Computed values

## gas-phase dissociation SiH3(iPr)⁺ → SiH3 + iPr⁺
ωB97M-V//ωB97X-D3(BJ) results
remark: not checked against measurements
dissociation energy at 0 K: 1.43 eV

## gas-phase dissociation GeCl2(OtBu)⁻ → GeCl(OtBu)⁻ + Cl
ωB97M-V//ωB97X-D3(BJ) results
remark: not checked against measurements
dissociation energy at 0 K: 4.53 eV